Computed values

- gallium nitride, substitutional Cu on the Ga site (CuGa), charge 0, spin 1, about Cs symmetry, nucleus: Ga with 4 N at 1.94 to 1.96 Å, 3.23 Å from the atom with the most spin: DD-PBE0 on HSE06 geometries (remark: the isotropic part lacks core polarization) isotropic ⁶⁹Ga hyperfine coupling a -19.2 MHz, axial ⁶⁹Ga hyperfine coupling b (A∥ = a + 2b) 1.35 MHz
- monoclinic IGZO (space group P2/m, no. 10), vacant Zn site (VZn), Ga and Zn ordered in rows, charge -1, spin 1/2, about Cs symmetry, nucleus: Ga with 5 O at 1.85 to 2.18 Å, 4.46 Å from the atom with the most spin, mean of 2 alike: HSE06 (remark: this charge is never the stable one; the isotropic part lacks core polarization) isotropic ⁶⁹Ga hyperfine coupling a -6.47 MHz, axial ⁶⁹Ga hyperfine coupling b (A∥ = a + 2b) 0.40 MHz